Crystal, Space group, Case, Theory, Result
CsAgMoS4, I-4, (310) surface, r2SCAN+rVV10, surface energy 0.29 J m⁻²
Ag1 Cr1 O4 V1, "Pnma, No. 62", -, r2SCAN+U, mean atomic volume 10.4 A^3/atom
Fe1 S5 Y2, "P21, No. 4", -, r2SCAN+rVV10, D_calc 4.30 g/cm³; energy relative to the most stable decomposition products 55 meV/atom; energy of cohesion 5.30 eV per atom; total DOS at the Fermi energy 0.10 per eV per atom
Ru2Cu3, P-3m1, -, DFT-r2SCAN, mean atomic volume 12.5 A^3/atom
Nb1 Pd1 Zn2, "P4mm, No. 99", -, DFT-r2SCAN, mean atomic volume 15.0 A^3/atom
C2 Li2 Mn1 O8, "P-1, No. 2", -, r2SCAN+U, shear elastic modulus 35 GPa; Young's modulus E 87 GPa
CuAu-type NaBi, -, -, r2SCAN+rVV10, magnetic moment per atom 0.00 μ_B/atom
Cr1 In1 S5 Zn2, "Pc, No. 7", -, r2SCAN+rVV10, mean atomic volume 20.7 A^3/atom
Ca1 Co1 Cr1 Se6 V1, "P-1, No. 2", -, DFT-r2SCAN, mean atomic volume 21.6 A^3/atom
Mo2 N3 Sc1, "P63/mmc, No. 194", -, DFT-r2SCAN, ΔH_f -0.96 eV per atom
Ti2NbSn, P42/mmc, (212) surface, DFT-r2SCAN, work function 3.85 eV
O4 Y3, "C2/m, No. 12", -, r2SCAN+rVV10, calculated E_gap 1.42 eV
As3 Co1 Mo2, "Pnma, No. 62", -, r2SCAN+rVV10, maximum atomic magnetic moment μ_max 1.23 μB; energy change from FM to the most stable non-FM ordering -43 meV per magnetic atom
Au1 Ru3 Sc1, "P2/c, No. 13", -, DFT-r2SCAN, magnetic moment per atom 0.00 μ_B/atom
Bi1 F7 Ru1, "P21/c, No. 14", -, r2SCAN+rVV10, ΔH_f -2.28 eV per atom
Nb1 O4 W1, "P21, No. 4", (100) surface, DFT-r2SCAN, surface energy 1.41 J m⁻²